At the DFT (PBEsol) level, AlIn<sub>2</sub>PSb<sub>2</sub> (Imm2, No. 44) shows an E<sub>form</sub> of -0.12 eV per atom.
At the DFT (PBE) level, Ni<sub>3</sub>Co<sub>3</sub>FeMn (Pmmm, No. 47) (remark: doubtful) shows an E<sub>form</sub> of -0.02 eV per atom.
At the vdW-DF-cx level, SnGeSi2O8 (Pmmm) (remark: doubtful: it includes the strain energy of another functional's geometry) shows an E<sub>form</sub> of -2.06 eV per atom.
According to rVV10, MgGe<sub>2</sub>HfO<sub>5</sub> (P3m1, No. 156) has an E<sub>form</sub> of -2.11 eV per atom.
According to DFT (PBEsol), Li<sub>2</sub>GeMoO<sub>6</sub> (R-3, No. 148) has an E<sub>form</sub> of -2.01 eV per atom.
At the r2SCAN meta-GGA level, AlScN<sub>2</sub> (P4/mmm, No. 123) shows an E<sub>form</sub> of -1.65 eV per atom.
At the PET-MAD-S 1.6 (machine-learned potential) level, GaAlSbBi (Pmm2, No. 25) shows an E<sub>form</sub> of -0.12 eV per atom.
According to SCAN, OsCdSr<sub>2</sub>O<sub>6</sub> (Fm-3m, No. 225) (remark: doubtful: it includes the strain energy of another functional's geometry) has an E<sub>form</sub> of -2.01 eV per atom.